DFT results

Within DFT-r2SCAN, the 121Sb Mössbauer spectrum of MnLi3Sb4O12 [P1, no. 1] is found to have a mean isomer shift against InSb of 5.22 mm/s.
Within r2SCAN+rVV10, the 121Sb Mössbauer spectrum of InSbSe [Cm, no. 8] is found to have a mean isomer shift against InSb of -1.91 mm/s.